We ran r²SCAN on tetragonal Zr2Pt2GaSb (I-42d, No. 122) (+2.4% [110] uniaxial strain) and found that its strain energy is 6.483 meV atom⁻¹ and its uniaxial stress (+ tensile, − compressive) is 4.194 GPa.
We ran WC on Ca3PBr3 (Pm-3m) (-1.5% uniaxial strain along [001], other dimensions held) and found that its strain energy is 1.979 meV atom⁻¹ and its uniaxial stress (+ tensile, − compressive) is -1.573 GPa.
When open-framework silicon (Si24) (+0.8% [010] uniaxial strain) is calculated with spline MEAM (force field), the strain energy is 0.513 meV atom⁻¹ and the uniaxial stress (+ tensile, − compressive) is 0.726 GPa.
When wurtzite InP (P63mc) (+4.5% shear strain between [11-20] and [0001]) is calculated with r2SCAN+D3(BJ), the strain energy is 4.503 meV atom⁻¹ and the shear stress τ is 1.260 GPa.
When anatase titanium dioxide (I41/amd, No. 141) (+0.5% [110] uniaxial strain) is calculated with Buckingham (force field), the strain energy is 0.141 meV atom⁻¹ and the uniaxial stress (+ tensile, − compressive) is 0.800 GPa.
We ran r²SCAN on alpha′-Ag3In (-1% [111] uniaxial strain) (remark: doubtful: the k-mesh, or the interpolation on it, may be too coarse) and found that its strain energy is -0.014 meV atom⁻¹ and its uniaxial stress (+ tensile, − compressive) is -0.377 GPa.
We ran PET-OMAD-S (machine-learned potential) on orthorhombic GaAlB2N4 (Amm2, No. 38) (biaxial ε_∥ = +0.8%, (001) plane) and found that its strain energy is 1.493 meV atom⁻¹ and its avg. in-plane stress (+ = tension) is 3.604 GPa.
When rock-salt barium oxide (biaxial ε_∥ = -0.5%, (110) plane) is calculated with DFT-LDA, the strain energy is 0.460 meV atom⁻¹ and the avg. in-plane stress (+ = tension) is -0.740 GPa.
We ran r²SCAN on ScInN2 (R-3m) (-0.75% biaxial strain in the (0001) plane) and found that its strain energy is 2.175 meV atom⁻¹ and its avg. in-plane stress (+ = tension) is -3.511 GPa.
When tetragonal MgCdZn2O4 (I-4m2, No. 119) (biaxial ε_∥ = +1%, (001) plane) is calculated with GGA-PBEsol, the strain energy is 1.089 meV atom⁻¹ and the avg. in-plane stress (+ = tension) is 2.047 GPa.
We ran r²SCAN on monoclinic bismuth niobate (BiNbO4) (C2/c, No. 15) (biaxial ε_∥ = +1%, (001) plane) and found that its strain energy is 1.101 meV atom⁻¹ and its avg. in-plane stress (+ = tension) is 1.270 GPa.
We ran GGA-PBEsol on Na2CuAs (Cmcm) (-1% uniaxial strain along [001]) and found that its strain energy is 0.337 meV atom⁻¹ and its uniaxial stress (+ tensile, − compressive) is -0.529 GPa.